Calculated properties

r2SCAN+rVV10 gives a Si DB backed by three C atoms near the interface of SiO2 with the polar faces of 4H-SiC, interface model 2 (0.7 Å into the 4H-SiC from interface 1, the Si face, (0001), of 4H-SiC against SiO2, total charge 0, reaction: Si• + H2 → Si-H + H) (remark: one path at one site in one model; the same calculation in HSE06 missed its lab check) an energy of the initial state relative to the neutral dangling bond alone and H2 in the gas of 0.38 eV, an energy of the transition state relative to the neutral dangling bond alone and H2 in the gas of 0.95 eV and a reaction energy from separated reactants to separated products of 0.86 eV.